{"compound": "aqueous cleavage of the Si-Si bond of SiF-Si at a corner of a ten-atom cage cut from silicon and capped with H, as on a (111) face (a cluster model of silicon) by water (helped by H3PO4)", "system": "microsolvated by 3 extra waters, 1 mol/L etchant, associative route", "method": "PBE0-D3(BJ)/SMD//B3LYP-D4", "remark": "this method missed its lab check; the change with temperature is unreliable", "common logarithm of the transition-state theory (TST) rate per bond per second in 1 molar etchant at 80 °C": -4.6, "common logarithm of the transition-state theory (TST) rate per bond per second in 1 molar etchant at 160 °C": -3.3}
{"compound": "aqueous SiH₂F-SiH₃ + H2O reaction assisted by H₃PO₄ (Si–Si cleavage in a cluster model of silicon)", "system": "microsolvated by 3 extra waters, 1 mol/L etchant, associative route", "method": "LC-ωPBE-D3(BJ)/SMD//B3LYP-D4", "remark": "this method missed its lab check; the change with temperature is unreliable; the vibrations don't confirm a saddle", "common logarithm of the transition-state theory (TST) rate per bond per second in 1 molar etchant at 80 °C": -5.7, "common logarithm of the transition-state theory (TST) rate per bond per second in 1 molar etchant at 160 °C": -4.0}
{"compound": "aqueous cleavage of the Ge-Ge bond of GeH-Ge at a corner of a ten-atom cage cut from germanium and capped with H, as on a (111) face (a cluster model of germanium) by water", "system": "3 additional explicit water molecules, pure water, direct pathway without an adduct", "method": "PBE0-D3(BJ)/SMD//B3LYP-D4", "remark": "this method missed its lab check; the change with temperature is unreliable; rough, as its top isn't a saddle; ωB97M-V's barriers for Ge and SiGe are far above those from measured etch rates", "log10 of the per-bond transition state theory rate in s⁻¹ at 80 °C in pure H2O": -13.4, "log10 of the per-bond transition state theory rate in s⁻¹ at 160 °C in pure H2O": -10.0}
{"compound": "aqueous silicon–hydrogen bond oxidation in the Si(SiH₃)₃–H cluster model of Si with H₂O₂ as the oxidizer", "system": "+3 explicit H2O, 1 M etchant, 1-step oxidation", "method": "ωB97M-V/C-PCM//B3LYP-D4", "remark": "this method missed its lab check; the change with temperature is unreliable", "common logarithm of the transition-state theory (TST) rate per bond per second in 1 molar etchant at 80 °C": -10.9}
{"compound": "Ti-N bond breaking by aqueous HCl etchant on surface-oxidized Ti nitride (surface cluster model TiF₃-NHTi(OH)₃)", "system": "with 3 extra waters treated explicitly, 1 mol L⁻¹ preassembled etchant, metal first coordinates the incoming group", "method": "PBE0-D3(BJ)/SMD//B3LYP-D4", "remark": "this method missed its lab check; the change with temperature is unreliable; the metal has fewer neighbors than in many solids, so may react far more easily than its film; the metal may hold too few waters; ωB97M-V's barriers on metals are below measured ones; forms with a further bridge, which can be much lower, were left out", "base-10 logarithm of the per-bond Eyring rate in s⁻¹ at 80 °C and a pre-associated etchant concentration of 1 mol L⁻¹": 6.8}
{"compound": "SiH(SiH₃)(OH)-SiH₃ + OH⁻ + N(CH₃)₄⁺ (aqueous Si–Si cleavage, Si cluster model)", "system": "explicit solvation by 3 extra waters, 1 molar etchant in preassociated form, associative channel", "method": "ωB97M-V/C-PCM//B3LYP-D4", "remark": "this method missed its lab check; the change with temperature is unreliable", "base-10 logarithm of the per-bond Eyring rate in s⁻¹ at 80 °C and a pre-associated etchant concentration of 1 mol L⁻¹": 4.7}
{"compound": "MoO₂(OH)-NHMoO₂OH + H₂O₂ reaction (aq, Mo–N cleavage, O–O retained, cluster model of oxidized Mo nitride surface)", "system": "with 3 extra explicit water molecules and 1 M etchant, route where the new group first attaches to the metal", "method": "PBE0-D3(BJ)/SMD//B3LYP-D4", "remark": "this method missed its lab check; the change with temperature is unreliable; the metal has fewer neighbors than in many solids, so may react far more easily than its film; the metal may hold too few waters; ωB97M-V's barriers on metals are below measured ones; forms with a further bridge, which can be much lower, were left out", "common logarithm of the transition-state theory (TST) rate per bond per second in 1 molar etchant at 80 °C": 9.9}